Calculated properties

NH$_{4}$BPO$_{4}$F(1 1 0) surface (P2$_{1}$3, No. 198), H termination above H, half a plane of N$_{2}$O$_{2}$, 3 H and NH$_{2}$BPO$_{2}$F | r²SCAN | occupied surface-state level above the bulk VBM: 1.07 eV | average surface stress (f$_{xx}$ + f$_{yy}$)/2 (positive in tension): -0.1 N/m
YBO$_{2}$Se (Cmc2$_{1}$, No. 36), Se antisite on the O site (Se$_{O}$), site 4a: 0 0.12 0.52 | r2SCAN with HSE06 band edges | no. of unpaired electrons for defect charge +2: 0.00 | no. of unpaired electrons for defect charge +1: 1 | no. of unpaired electrons for defect charge 0: 0.00 | no. of unpaired electrons for defect charge -1: 1
half-Heusler PdMgSb(1 0 0) surface, MgSb termination above Pd and, on the other side, Pd termination above MgSb | r²SCAN | mean specific surface energy: 1.05 J/m2 | average isotropic surface stress (positive = tensile): 0.6 N/m
VGaO$_{4}$ (C2/m, No. 12), Sm on the Ga site (Sm$_{Ga}$), under the most favorable growth conditions for the defect | r2SCAN with HSE06 band edges (remark: further charges may be stable) | E$_{f}$(q = 0, E$_{F}$ = E$_{VBM}$): 3.13 eV
CdAg$_{2}$GeTe$_{2}$Se$_{2}$ (C2, No. 5), vacancy on the Ag sublattice (V$_{Ag}$) | r2SCAN+rVV10 with HSE06 band edges | acceptor level (−/0) above E$_{v}$: 0.05 eV | acceptor level (−/0) below E$_{c}$: 0.74 eV
burpalite (ZrCaNa$_{2}$Si$_{2}$O$_{7}$F$_{2}$), La on the Ca site (La$_{Ca}$), under the most favorable growth conditions for the defect | r2SCAN with HSE06 band edges (remark: further charges may be stable) | E$_{f}$(q = +1, E$_{F}$ = E$_{VBM}$): -4.30 eV | E$_{f}$(q = 0, E$_{F}$ = E$_{VBM}$): 0.91 eV
chalcopyrite AlCuTe$_{2}$(1 1 0) surface, AlCuTe2 termination above AlCuTe2, from the bulk band edges | HSE06 | valence band maximum below the vacuum level: 5.4 eV
Al$_{2}$Cu$_{2}$SeS$_{3}$ (C2, No. 5), Cr on the Cu site (Cr$_{Cu}$) | r2SCAN with HSE06 band edges | ZPL of the conduction-band-to-defect transition (initial charge state +1): 1.77 eV | reorganization energy for electron capture by the q = +1 defect: 0.22 eV | mean phonon energy of the q → q − 1 electron-capture transition with q = +1: 34 meV | lower bound on the HR factor for electron capture at charge +1: 6.4 | classical ΔE$_{b}$ for nonradiative electron capture at charge +1: 2.77 eV | peak photon energy emitted if electron capture by the +1 charge state is radiative: 1.55 eV
Ga4As3P (P-43m), Ga migration by the vacancy mechanism, charge: 3, path: the easiest | r2SCAN on a learned potential's paths | E$_{mig}$: 1.92 eV
Sc3AlN2 (P63/mmc), (0001) surface, ending in Sc over N | r²SCAN | electron work function: 4.6 eV
Y5MgCu4 (P4/mmm), (100) surface, ending in 5 Y over MgCu4 | r²SCAN | electron work function: 3.2 eV
PtSr$_{4}$O$_{6}$(10$\bar{1}$1) surface (R$\bar{3}$c, No. 167), Sr termination above O, from the bulk band edges | r²SCAN | valence band maximum below the vacuum level: 3.9 eV